Calculated properties

cubic O8Sr6Zr (Fm-3m), aluminum dopant on a zirconium site (Al_{Zr}) by r2SCAN with HSE06 band edges (remark: further charges may be stable) → full width at half maximum of the emission band at 300 K for electron capture at charge 0 0.69 eV
tetragonal Bi2BrNdO4 (P4/mmm) by r2SCAN with HSE06 band edges → p-type pinning level above the valence band edge 0.80 eV, n-type pinning energy below the conduction band minimum -0.44 eV